Calculated properties

With PBE0-D3(BJ)//ωB97X-D3(BJ), we obtain for the gas-phase dissociative electron attachment e⁻ + AlMe(OiPr) → AlMe + OiPr⁻ (remark: not checked against measurements) a 0 K thermochemical threshold energy of 1.77 eV.
Calculations on an O atom (bonded to 3 Ga; 2.85 Å from the defect) at an O vacancy (charge +2; the missing O was bonded to 2 In, 1 Ga and 1 Zn; nearest metals Zn at 2.5 Å, In at 2.5 Å, Ga at 2.7 Å, In at 2.8 Å and Zn at 3.1 Å) in amorphous InGaZnO<sub>4</sub> (a-InGaZnO<sub>4</sub>) with HSE06 on r²SCAN geometries (remark: such values missed their lab check; a learned potential made the glass) yield a ¹⁷O quadrupole coupling C_Q (eQV_zz/h) of 5.38 MHz.